{"compound": "Ir(111), with a quarter layer of O in fcc hollows (2×2)", "system": "intact adsorbed TiCl4, coverage 0.98 per nm²", "method": "r2SCAN on r2SCAN+rVV10 geometries", "work function with the adsorbate present [eV]": 6.04}
{"compound": "TiSi2", "space_group": "#70", "system": "freestanding (010) thin film (t = 0.41 nm), a < b < c, 6 atomic layers thick, both surfaces Si-terminated, cut 0.72 Å above the next Ti plane, T = 300 K, transport along [100]", "method": "PBEsol on rescaled r2SCAN geometries", "remark": "not checked against measurements; partly reconstructed from the ideal cut; very sensitive to the Fermi level", "ballistic electrical conductance per unit transverse length [G₀/nm]": 1.22, "area-normalized ballistic conductance [×10¹⁵ S/m²]": 0.231, "per-area ballistic conductance ratio (G/A)/(G/A)_bulk": 0.343, "conductivity relative to bulk at the same constant relaxation time": 0.109}
{"compound": "low-density amorphous InGaZnO4 (5.53 g/cm³)", "system": "O atom (bonded to 1 In, 1 Ga and 2 Zn; 3.80 Å from the defect) at interstitial H (charge -1; as H on metal; nearest metals Zn at 1.7 Å, Ga at 1.8 Å, Zn at 2.2 Å, Ga at 2.9 Å and Ga at 3.1 Å)", "method": "DFT (r2SCAN)", "remark": "not checked against measurements; a learned potential made the glass; usually not the lowest form at this charge; without the cell's charged background, about 0.2 eV higher per unit of positive charge; with the core hole its sign may differ", "initial-state oxygen 1s core-electron binding energy minus its mean value in the film without defects [eV]": -0.22, "initial-state O 1s core-level shift (CLS) from the same atom's binding energy in the pristine structure [eV]": -0.09}
{"compound": "bare W(110)", "system": "reaction HfCp2Cl2 → C10H9Cl2Hf* + H* (by C-H scission; HfCp2Cl2 = dichlorobis(cyclopentadienyl)hafnium) at a full inhibitor layer of (dimethylamino)trimethylsilane (bound by SiMe3(NMe2) → SiC5H14N* + ½ H2; 2.0 per nm²), 1.48 nm² cell", "method": "optB88-vdW//r2SCAN+rVV10", "remark": "not checked against measurements; the inhibitors move aside, over an unknown barrier", "reaction energy with the products still adsorbed, referenced to the separated reactants [eV]": -0.90}
{"compound": "MnP-type PtGe", "space_group": "Pnma", "system": "r2SCAN structure, axes b < a < c", "method": "r2SCAN + SOC", "Fermi velocity averaged over the Fermi surface [×10⁵ m/s]": 7.19}
{"compound": "c-CCCH2CHCHCHCH2CH/Rh(211)", "method": "RPBE//rev-vdW-DF2", "remark": "the same calculation in rev-vdW-DF2 missed its lab check", "formation energy relative to CH4(g) and H2(g) [eV]": 9.80}
{"compound": "the reaction Ru(dmbd)(CO)3* + O* → Ru(dmbd)(CO)2* + CO2* on Ru(10-11)", "system": "dmbd: 2,3-dimethylbutadiene", "method": "optB88-vdW//rev-vdW-DF2", "remark": "this method puts whole depositions too far uphill", "energy of reaction with all species adsorbed separately [eV]": 0.67}
{"compound": "H2O + SiCl(OH)2(NHSiH3) reaction yielding SiH3(NH2) + SiCl(OH)3 in water", "system": "1 M undissociated species in pure water, implicit solvent only", "method": "ωB97M-V/C-PCM//B3LYP-D4", "remark": "checked against only a few measurements", "Δ_rG(25 °C) [kJ/mol]": -38.2}
{"compound": "thermal ALD of NiSi on Ni/Si-terminated NiSi(111) from Ni(PF3)4, then Si3H8", "system": "doses: 10 Pa for 2 s then 100 Pa for 10 s, with 5 s purges", "method": "a mean-field microkinetic model on optB88-vdW//rev-vdW-DF2 (worse than guessing on published processes)", "remark": "this model missed its lab check; no growth of NiSi; that may be false, as this functional puts deposition too far uphill", "net Ni GPC at 100 °C [atoms/nm²]": 0.00, "net Si GPC at 100 °C [atoms/nm²]": 0.00, "net Ni GPC at 200 °C [atoms/nm²]": 0.00, "net Si GPC at 200 °C [atoms/nm²]": 0.00, "net Ni GPC at 300 °C [atoms/nm²]": 0.00, "net Si GPC at 300 °C [atoms/nm²]": 0.00}
{"compound": "MoSi2", "space_group": "#139", "system": "freestanding (001) thin film (t = 0.78 nm), 6 atomic planes, both surfaces ending in Si 1.29 Å above the adjacent Mo plane as cut, ordered Cl overlayer adsorbed on the upper surface at a coverage of 9.7 atoms nm⁻²", "method": "DFT (r2SCAN)", "remark": "not checked against measurements; the adsorbed atoms are so close that they probably repel and overlap", "E_ads per Cl atom (vs. ½ Cl2, negative = exothermic, ZPE excluded) [eV]": -2.17}
{"compound": "amorphous Al2O3 with 7.2 OH per nm²", "system": "reaction C6H5S* + H2 → PhSH + H* at a full inhibitor layer of benzenethiol (bound by PhSH + OH* → C6H5S* + H2O; 2.7 per nm²), 1.11 nm² cell", "method": "optB88-vdW//r2SCAN+rVV10", "remark": "r2SCAN+rVV10 missed its lab check on layers' densities and losses; a higher saddle may lie on the way; one patch of a glass that a learned potential made; the reference surface relaxed to a lower form; the slab has a lower form", "E_TS relative to the separated reactants [eV]": 1.33}
{"compound": "monoclinic Ga2O3", "system": "Mg incorporated on the Ga sublattice, ground-state structure at each charge state q", "method": "DD-r2SCAN", "remark": "not checked against measurements", "relaxation volume of the defect with charge -1, electron chemical potential at the VBM [Å3]": 3.0, "relaxation volume of the defect with charge -1, electron chemical potential at the CBM [Å3]": -4.1, "dE_f/dε_∥ ((001) biaxial strain, tension positive, charge state -1, E_F = E_VBM) [meV/%]": -63, "dE^f/dε under [100] uniaxial tension, charge state -1, E_F = E_V [meV/%]": -15}
{"compound": "HfAu", "space_group": "#129", "system": "r2SCAN-relaxed structure", "method": "r2SCAN + Boltzmann transport with a constant relaxation time", "remark": "this method missed its lab check on Hall coefficients for a constant mean free path; a component's sign depends on the scattering that is assumed", "ordinary Hall effect (OHE) coefficient in a weak a-axis magnetic field at 295 K (negative for electrons) [×10⁻¹⁰ m³/C]": -0.874, "low-field ordinary Hall coeff. (295 K, B ∥ c, n-type negative) [×10⁻¹⁰ m³/C]": 1.86, "ordinary Hall effect (OHE) coefficient averaged over orientations at 295 K (weak field, negative for electrons) [×10⁻¹⁰ m³/C]": 0.039}
{"compound": "monoclinic HfO2", "space_group": "P21/c", "system": "Cr on Hf's site, charge +2, spin 1, about C1 symmetry, nucleus: O with 3 Hf at 2.15 to 2.20 Å and 1 O at 2.38 Å, 2.96 Å from the atom with the most spin", "method": "hybrid DFT (HSE06)", "remark": "a lower, rearranged state exists", "¹⁷O A-tensor eigenvalue of smallest magnitude [MHz]": 35.1, "principal component of A(¹⁷O) with the second-largest magnitude [MHz]": 35.4, "oxygen-17 hyperfine interaction tensor eigenvalue farthest from zero [MHz]": -148, "A_iso^core(¹⁷O) [MHz]": 51.9}
{"compound": "bixbyite In2O3", "space_group": "#206", "system": "Ge incorporated on the In sublattice, In(S6) site, q = +1, without phonon-carrier scattering, n_def = 1e20 cm⁻³", "method": "PBEsol (partly with r2SCAN force constants) + T-matrix and Boltzmann transport", "remark": "the same calculation in r2SCAN missed its lab check on dopants that give free carriers; the defect's scattering is probably a little low", "κ_L (300 K, defect IFC perturbation only) [W/mK]": 12.4}
{"compound": "wz-Al0.67Sc0.33N:Zn,Ti with 8.33% Zn and 8.33% Ti as percentages of all cation sites", "system": "fully relaxed, single Al24Sc16Ti4Zn4N48 SQS", "method": "DFT (LDA)", "remark": "the same calculation in r2SCAN+rVV10 missed its lab check; functionals disagree widely", "piezoelectric coupling coefficient k_t^2 [%]": 44.6}